PBEsol ΔSCF on r2SCAN+rVV10 geometries gives a Si atom (in C3H9Si; bonded to 3 C, and to O of the surface) of the adsorbed product of the step O-H* + SiMe3(NMe2) → O-SiMe3* + HNMe2 on hydroxylated α-Al2O3(1-102), with 4.1 terminal OH and 4.1 bridging OH per nm² (coverage 0.82 per nm²) (remark: its lab check passed, but had no case like this; the product may have lower forms) a core-level Si 2p3/2 binding energy (from the vacuum level of the adsorbate-free surface, calibrated to one measured line) of 105.07 eV. BEEF-vdW on rescaled rev-vdW-DF2 geometries gives Al substituting for one Si atom at a depth of 4.4 Å in Si-terminated C54 TiSi2(111) (c > b > a cell setting) (remark: the same calculation in rev-vdW-DF2 missed its lab check on pure metals; the clean surface is partly reconstructed) a substitution energy (Al taken from solid Al, Si returned to solid Si) of 0.30 eV.